1. tetragonal CuGa2LaNi (No. 129): r2SCAN absorption of a small sphere in water (400 to 700 nm) 22 μm²/μm³, absorption of a small sphere in water (700 to 1350 nm) 5.3 μm²/μm³
2. orthorhombic Al2MnZr (No. 63): r2SCAN absorption of a small sphere in water (400 to 700 nm) 14 μm²/μm³, absorption of a small sphere in water (700 to 1350 nm) 4.1 μm²/μm³
3. monoclinic LiPa2Pt3 (No. 12): r2SCAN absorption of a small sphere in water (400 to 700 nm) 14 μm²/μm³, absorption of a small sphere in water (700 to 1350 nm) 5.1 μm²/μm³
4. ZrNiSi2 (Cmcm): r2SCAN absorption of a small sphere in water (400 to 700 nm) 13 μm²/μm³, absorption of a small sphere in water (700 to 1350 nm) 4.1 μm²/μm³
5. trigonal Ag2Br9CaRb3 (No. 164): r2SCAN+rVV10 absorption of a small sphere in water (400 to 700 nm) 7.9 μm²/μm³, absorption of a small sphere in water (700 to 1350 nm) 22 μm²/μm³
6. CaZr3Rh4 (R-3m): r2SCAN absorption of a small sphere in water (400 to 700 nm) 16 μm²/μm³, absorption of a small sphere in water (700 to 1350 nm) 6.8 μm²/μm³
7. monoclinic La6P2Se3Sn (No. 12): r2SCAN+rVV10 absorption of a small sphere in water (400 to 700 nm) 13 μm²/μm³, absorption of a small sphere in water (700 to 1350 nm) 13 μm²/μm³
8. hexagonal CuInMg (No. 189): r2SCAN absorption of a small sphere in water (400 to 700 nm) 8.6 μm²/μm³, absorption of a small sphere in water (700 to 1350 nm) 3.6 μm²/μm³
9. orthorhombic GeMoSc (No. 62): r2SCAN absorption of a small sphere in water (400 to 700 nm) 11 μm²/μm³, absorption of a small sphere in water (700 to 1350 nm) 4.3 μm²/μm³
10. MoPd3 (R-3m): r2SCAN absorption of a small sphere in water (400 to 700 nm) 9.8 μm²/μm³, absorption of a small sphere in water (700 to 1350 nm) 2.6 μm²/μm³
11. La2AuZn7 (P-4m2): r2SCAN absorption of a small sphere in water (400 to 700 nm) 25 μm²/μm³, absorption of a small sphere in water (700 to 1350 nm) 4.5 μm²/μm³
12. tetragonal Rh2SnZr2 (No. 127): r2SCAN absorption of a small sphere in water (400 to 700 nm) 12 μm²/μm³, absorption of a small sphere in water (700 to 1350 nm) 4.8 μm²/μm³